First-principles data

Experiment gives NbSe2 (P-6m2) a density of 6.28 g/cm³ (layered hexagonal). 4H-niobium diselenide was studied in r²SCAN+rVV10, where its ρ equals 6.24 g cm⁻³.